DFT results

3C-SiC (space group F-43m), Br on C's site, charge +3, no free-carrier scattering, 1e20 defects/cm³; r2SCAN + T-matrix and Boltzmann transport (remark: this method missed its lab check on dopants that give free carriers; the defect's scattering is probably a little low; may not be converged in the phonon mesh); lattice thermal conductivity at 300 K (free paths limited by boundaries to 20 nm) 28.4 W/(m K); lattice thermal conductivity at 300 K (free paths limited by boundaries to 100 nm) 58.0 W/(m K); lattice thermal conductivity at 300 K (free paths limited by boundaries to 1000 nm) 91.8 W/(m K)